Simulation summary

r²SCAN predicts that Ba5Pt2Sn (I4/mcm) has a main component V_zz of the EFG tensor at Pt of -17.6 ×10²¹ V/m², a Pt quadrupolar asymmetry parameter η_Q of 0.15, a main component V_zz of the EFG tensor at Sn of -2.16 ×10²¹ V/m² and a Sn quadrupolar asymmetry parameter η_Q of 0.00.

r²SCAN predicts that Sc3Pt2Zn3 (P-62m) has a main component V_zz of the EFG tensor at Pt of 29.7 ×10²¹ V/m² and a Pt quadrupolar asymmetry parameter η_Q of 0.00.

r²SCAN gives CrRh2Ir (Ama2) a main component V_zz of the EFG tensor at Ir of 2.97 ×10²¹ V/m², an Ir quadrupolar asymmetry parameter η_Q of 0.74, an absolute value of the nuclear quadrupole coupling constant of iridium of 58.5 MHz and a highest ν_NQR(Ir) of 31.8 MHz.

r²SCAN predicts that Ba8Sn2Bi (C2/m) has a main component V_zz of the EFG tensor at Sn of 5.74 ×10²¹ V/m², a Sn quadrupolar asymmetry parameter η_Q of 0.14, a main component V_zz of the EFG tensor at Bi of 20.1 ×10²¹ V/m², a Bi quadrupolar asymmetry parameter η_Q of 0.91, an absolute value of the nuclear quadrupole coupling constant of bismuth of 205 MHz and a highest ν_NQR(Bi) of 31.7 MHz.

r²SCAN gives Sc3IrZn (Cmcm) a main component V_zz of the EFG tensor at Ir of 2.23 ×10²¹ V/m², an Ir quadrupolar asymmetry parameter η_Q of 0.71, an absolute value of the nuclear quadrupole coupling constant of iridium of 44.0 MHz and a highest ν_NQR(Ir) of 23.7 MHz.

r²SCAN predicts that Sc2Cu3Au (P4mm) has a main component V_zz of the EFG tensor at Au of -17.4 ×10²¹ V/m², an Au quadrupolar asymmetry parameter η_Q of 0.00, an absolute value of the nuclear quadrupole coupling constant of gold of 230 MHz and a highest ν_NQR(Au) of 115 MHz.

r²SCAN predicts that Ca5Ge2Sb (I4/mcm) has a main component V_zz of the EFG tensor at Ge of 14.1 ×10²¹ V/m², a Ge quadrupolar asymmetry parameter η_Q of 0.15, an absolute value of the nuclear quadrupole coupling constant of germanium of 66.7 MHz, a highest ν_NQR(Ge) of 11.1 MHz, a main component V_zz of the EFG tensor at Sb of 3.19 ×10²¹ V/m² and a Sb quadrupolar asymmetry parameter η_Q of 0.43.

r²SCAN predicts that LiSr2Pt2Al (Ibam) has a main component V_zz of the EFG tensor at Pt of 10.3 ×10²¹ V/m² and a Pt quadrupolar asymmetry parameter η_Q of 0.62.